Calculated properties

[DFT (r2SCAN)] HfNiP (Pnma): density of electronic states at εF = 0.44 per eV per atom
[DFT (r2SCAN)] Pt3RhCa2Si4 (P-4m2, #115): density of electronic states at εF = 0.31 per eV per atom
[DFT (r2SCAN)] ZnIr3Ca2Ge4 (P-4m2, #115): density of electronic states at εF = 0.52 per eV per atom
[DFT (r2SCAN)] LaRhSb (Pnma): density of electronic states at εF = 0.74 per eV per atom
[DFT (r2SCAN)] Sn12Ni4Ca (Im-3, #204): density of electronic states at εF = 0.43 per eV per atom
[DFT (r2SCAN)] ZrUK2S4 (P2/m, #10): density of electronic states at εF = 0.46 per eV per atom
[DFT (r2SCAN)] Co8CrHf3 (R3m, #160): density of electronic states at εF = 0.96 per eV per atom
[DFT (r2SCAN)] Al8GaZn2 (C2/m, #12): density of electronic states at εF = 0.35 per eV per atom
[DFT (r2SCAN)] Zr4PdSn (P4/mcc): density of electronic states at εF = 0.97 per eV per atom
[DFT (r2SCAN)] Ti2CoTe4 (C2/m, #12): density of electronic states at εF = 0.54 per eV per atom
[DFT (r2SCAN)] IrRh2Y3 (P4/mmm, #123): density of electronic states at εF = 0.36 per eV per atom
[DFT (r2SCAN)] MoNb4Ti (P-3m1, #164): density of electronic states at εF = 1.30 per eV per atom
[DFT (r2SCAN)] Ga4Rh2Mg3 (C2/m, #12): density of electronic states at εF = 0.35 per eV per atom
[DFT (r2SCAN)] Al3FeLa3Si2 (P-62m, #189): density of electronic states at εF = 0.32 per eV per atom
[DFT (r2SCAN)] Al11Ga (P6/mmm, #191): density of electronic states at εF = 0.39 per eV per atom
[DFT (r2SCAN)] Cu5Pd6Zr (Cmmm, #65): density of electronic states at εF = 0.34 per eV per atom
[DFT (r2SCAN)] AlNb4Ta (C2/m, #12): density of electronic states at εF = 0.74 per eV per atom
[DFT (r2SCAN)] Au3Nd10As8O10 (I4/m, #87): density of electronic states at εF = 0.053 per eV per atom
[DFT (r2SCAN)] PtNi3 (Cmcm, #63): density of electronic states at εF = 1.11 per eV per atom
[DFT (r2SCAN)] Pd2Rh2Fe5 (C2/m, #12): density of electronic states at εF = 0.71 per eV per atom
[DFT (r2SCAN)] Al4RhRu3 (P4/mmm, #123): density of electronic states at εF = 0.64 per eV per atom
[r2SCAN+rVV10] Ca5As2 (P-1, #2): density of electronic states at εF = 0.11 per eV per atom
[DFT (r2SCAN)] SnAu2Ba2 (C2/c, #15): density of electronic states at εF = 0.20 per eV per atom
[DFT (r2SCAN)] CuPt6Hf (P4/mmm, #123): density of electronic states at εF = 0.88 per eV per atom